Formula; Symmetry; System; Theory; Local spin population from Voronoi analysis [electrons]
diamond cubic Si; Fd-3m; Mg on Si's site, charge 0, spin 1, about C3v symmetry, nucleus: Si with 4 Si at 2.34 to 2.36 Å, 3.69 Å from the atom with the most spin, mean of 3 alike; DD-PBE0 on HSE06 geometries; 0.026